| Crystal | Symmetry | Case | Theory | Result |
|---|---|---|---|---|
| CoNiGeSi | Pmc21 | - | PBEsol | maximum first-shell Co–neighbour separation r_max 2.364 angstrom |
| Mn2CoNi | P2/m | (001) in-plane biaxial strain of +1.2% | PBEsol | maximum first-shell Co–neighbour separation r_max 2.452 angstrom; relative change in the (001) interplanar spacing -0.575 % |
| CoAgCu2 | Pmm2 | - | PBEsol | maximum first-shell Co–neighbour separation r_max 2.659 angstrom |
| IrCoSi2 | P21 | (001) in-plane biaxial strain of +1% | PBEsol | maximum first-shell Co–neighbour separation r_max 2.897 angstrom; relative change in the (001) interplanar spacing -1.170 % |
| RuCoPtSi6 | Imm2 | (100) in-plane biaxial strain of +1.5% | PBE | maximum first-shell Co–neighbour separation r_max 2.349 angstrom; relative change in the (100) interplanar spacing -1.226 % |
| Co3Ni5Si8 | Pm | uniaxial [001] strain of +2% | PBE | maximum first-shell Co–neighbour separation r_max 2.767 angstrom; mean strain normal to the load axis -0.737 % |
| MnCoNi2 | Pmmm | uniaxial [001] strain of -4.5% | PBE | maximum first-shell Co–neighbour separation r_max 2.506 angstrom; mean strain normal to the load axis 1.052 % |
| Co3NiSi8 | C2/m | uniaxial [010] strain of +0.5% | r2SCAN | maximum first-shell Co–neighbour separation r_max 2.313 angstrom; mean strain normal to the load axis -0.148 % |
| Co2Pd3Ni3Ge8 | Pm | (100) in-plane biaxial strain of +1.6% | PBE | maximum first-shell Co–neighbour separation r_max 3.026 angstrom; relative change in the (100) interplanar spacing -1.775 % |
| orthorhombic dicobalt phosphide | - | (100) in-plane biaxial strain of -1.2% | PBEsol | maximum first-shell Co–neighbour separation r_max 2.946 angstrom; relative change in the (100) interplanar spacing 1.568 % |
| MnFeCoNi | Pmm2 | +1.6% biaxial strain in the (001) plane | PBEsol | maximum first-shell Co–neighbour separation r_max 2.484 angstrom; relative change in the (001) interplanar spacing -0.820 % |
| Ir5Co3Al8 | Amm2 | - | LDA | maximum first-shell Co–neighbour separation r_max 2.944 angstrom |
| Fe3Co2Ni | P2/m | (100) in-plane biaxial strain of +2% | PBE | maximum first-shell Co–neighbour separation r_max 2.971 angstrom; relative change in the (100) interplanar spacing -1.605 % |
| Co2Ag3Cu | P2/m | 1.5 GPa | PBEsol | maximum first-shell Co–neighbour separation r_max 2.810 angstrom; ΔV/V -1.046 % |
| CoNiSi4 | C2/m | (001) in-plane biaxial strain of +2% | LDA | maximum first-shell Co–neighbour separation r_max 2.323 angstrom; relative change in the (001) interplanar spacing -1.869 % |
| CoAgSi2 | Pmc21 | -2% biaxial strain in the (100) plane | PBEsol | maximum first-shell Co–neighbour separation r_max 2.396 angstrom; relative change in the (100) interplanar spacing 2.960 % |
| FeCo3 | Cmmm | (001) in-plane biaxial strain of +1.2% | PBEsol | maximum first-shell Co–neighbour separation r_max 2.499 angstrom; relative change in the (001) interplanar spacing -0.816 % |
| CoNiAl2 | Pm | (001) in-plane biaxial strain of -1.6% | PBEsol | maximum first-shell Co–neighbour separation r_max 3.032 angstrom; relative change in the (001) interplanar spacing 0.886 % |
| Co6PdNi | Pm | (001) in-plane biaxial strain of -3% | PBEsol | maximum first-shell Co–neighbour separation r_max 2.592 angstrom; relative change in the (001) interplanar spacing 1.786 % |
| ordered PtCoGe0.5Si1.5 | Pm | (001) in-plane biaxial strain of +2.4% | PBEsol | maximum first-shell Co–neighbour separation r_max 2.910 angstrom; relative change in the (001) interplanar spacing -2.239 % |
| VCoSi | Pnma | (100) in-plane biaxial strain of -1% | PBE | maximum first-shell Co–neighbour separation r_max 2.293 angstrom; relative change in the (100) interplanar spacing 0.873 % |
| Co2PtAl | Pmmm | (100) in-plane biaxial strain of -1.6% | PBEsol | maximum first-shell Co–neighbour separation r_max 2.687 angstrom; relative change in the (100) interplanar spacing 1.197 % |
| ordered CoGe0.5Si0.5 | P21 | uniaxial [100] strain of +3% | PBE | maximum first-shell Co–neighbour separation r_max 2.883 angstrom; mean strain normal to the load axis -0.881 % |
| Fe3Co2 | Fmmm | - | PBEsol | maximum first-shell Co–neighbour separation r_max 2.414 angstrom |